Simulation summary

r2SCAN run on Hf4GaP (space group I422) finished: Re εr at 633 nm wavelength = 4.5, absorptive part ε2 of the complex permittivity for 633 nm light = 16
r2SCAN+rVV10 run on cobalt tantalum telluride (CoTaTe₂) (space group P2₁/c) finished: Re εr at 633 nm wavelength = 8.8, absorptive part ε2 of the complex permittivity for 633 nm light = 14
r2SCAN+rVV10 run on La2YTe4 (space group Imma) finished: Re εr at 633 nm wavelength = 9.0, absorptive part ε2 of the complex permittivity for 633 nm light = 2.1
r2SCAN run on Zr-Pd-Zn compound ZrPdZn (space group P6₃/mmc) finished: Re εr at 633 nm wavelength = -1.6, absorptive part ε2 of the complex permittivity for 633 nm light = 24
r2SCAN run on Ta₂Se₂S (space group P2₁/m) finished: Re εr at 633 nm wavelength = 9.5, absorptive part ε2 of the complex permittivity for 633 nm light = 7.0
r2SCAN run on NiRhSi2 (space group P4mm) finished: Re εr at 633 nm wavelength = 11, absorptive part ε2 of the complex permittivity for 633 nm light = 21
r2SCAN run on Ba-Tl compound BaTl₄ (space group C2/m) finished: Re εr at 633 nm wavelength = -9.5, absorptive part ε2 of the complex permittivity for 633 nm light = 24
r2SCAN run on Ti-Zn compound TiZn₁₅ (space group P6̄m2) finished: Re εr at 633 nm wavelength = -18, absorptive part ε2 of the complex permittivity for 633 nm light = 36
r2SCAN run on La-Ir-Pd-Al compound La₂Ir₃PdAl₄ (space group P4̄m2) finished: Re εr at 633 nm wavelength = 0.03, absorptive part ε2 of the complex permittivity for 633 nm light = 17
r2SCAN run on CaAu3 (space group Pmmn) finished: Re εr at 633 nm wavelength = -13, absorptive part ε2 of the complex permittivity for 633 nm light = 16
r2SCAN run on Ba-La-Ag compound BaLaAg₂ (space group P2₁/m) finished: Re εr at 633 nm wavelength = -4.8, absorptive part ε2 of the complex permittivity for 633 nm light = 11
r2SCAN run on nickel ruthenium phosphide (NiRuP₄) (space group P2/m) finished: Re εr at 633 nm wavelength = 19, absorptive part ε2 of the complex permittivity for 633 nm light = 13
r2SCAN run on hafnium titanium gold nitride (HfTi₂AuN) (space group P4/mmm) finished: Re εr at 633 nm wavelength = 2.2, absorptive part ε2 of the complex permittivity for 633 nm light = 22
r2SCAN+rVV10 run on La₃SeS₂ (space group P3̄m1) finished: Re εr at 633 nm wavelength = -2.8, absorptive part ε2 of the complex permittivity for 633 nm light = 2.1
r2SCAN+rVV10 run on calcium lanthanum telluride (CaLa₄Te₅) (space group I4/mmm) finished: Re εr at 633 nm wavelength = 1.3, absorptive part ε2 of the complex permittivity for 633 nm light = 3.4
r2SCAN run on Ca-Rh-Zn-Ga compound CaRhZnGa₂ (space group I4̄m2) finished: Re εr at 633 nm wavelength = -6.7, absorptive part ε2 of the complex permittivity for 633 nm light = 10
r2SCAN run on Zn-Ga-Al compound ZnGa₄Al₄ (space group I4/mmm) finished: Re εr at 633 nm wavelength = -60, absorptive part ε2 of the complex permittivity for 633 nm light = 24
r2SCAN run on cobalt ruthenium phosphide (CoRuP₄) (space group P2/m) finished: Re εr at 633 nm wavelength = 19, absorptive part ε2 of the complex permittivity for 633 nm light = 9.7
r2SCAN run on Tb-Pt-Ga compound TbPtGa (space group Pnma) finished: Re εr at 633 nm wavelength = -2.7, absorptive part ε2 of the complex permittivity for 633 nm light = 13
r2SCAN run on Pt-Au-In compound PtAu₂In₆ (space group Immm) finished: Re εr at 633 nm wavelength = -4.4, absorptive part ε2 of the complex permittivity for 633 nm light = 13
r2SCAN run on Ca-Ir-Ga compound CaIr₂Ga₂ (space group P4/nmm) finished: Re εr at 633 nm wavelength = -2.9, absorptive part ε2 of the complex permittivity for 633 nm light = 23
r2SCAN run on Ti-Zn compound Ti₃Zn (space group Pm3̄m) finished: Re εr at 633 nm wavelength = -5.2, absorptive part ε2 of the complex permittivity for 633 nm light = 21
r2SCAN run on Ca-Cu compound CaCu₅ (space group P6/mmm) finished: Re εr at 633 nm wavelength = -8.6, absorptive part ε2 of the complex permittivity for 633 nm light = 9.6
r2SCAN run on calcium molybdenum nickel phosphide (CaMoNiP₂) (space group I4̄m2) finished: Re εr at 633 nm wavelength = 5.9, absorptive part ε2 of the complex permittivity for 633 nm light = 17
r2SCAN run on Y-Ni-Al compound YNi₂Al₃ (space group Cmcm) finished: Re εr at 633 nm wavelength = 2.6, absorptive part ε2 of the complex permittivity for 633 nm light = 14
r2SCAN run on ordered Mg₀.₅Zn₀.₅Rh₃ (space group C2/m) finished: Re εr at 633 nm wavelength = -13, absorptive part ε2 of the complex permittivity for 633 nm light = 38
r2SCAN run on CuAu4Zn3 (space group I4/mmm) finished: Re εr at 633 nm wavelength = -14, absorptive part ε2 of the complex permittivity for 633 nm light = 4.2
r2SCAN run on La₃O₄Te (space group P4/mmm) finished: Re εr at 633 nm wavelength = 1.5, absorptive part ε2 of the complex permittivity for 633 nm light = 0.68
r2SCAN run on yttrium tantalum carbide (YTaC₂) (space group Pnma) finished: Re εr at 633 nm wavelength = 7.4, absorptive part ε2 of the complex permittivity for 633 nm light = 16
r2SCAN run on Y-Ag-Zn compound YAg₂Zn₅ (space group Immm) finished: Re εr at 633 nm wavelength = -13, absorptive part ε2 of the complex permittivity for 633 nm light = 16
r2SCAN run on Rh-Pt-Ag-In compound RhPtAgIn (space group F4̄3m) finished: Re εr at 633 nm wavelength = -2.7, absorptive part ε2 of the complex permittivity for 633 nm light = 18
r2SCAN run on Nb₈C₂N (space group C2/m) finished: Re εr at 633 nm wavelength = 3.9, absorptive part ε2 of the complex permittivity for 633 nm light = 25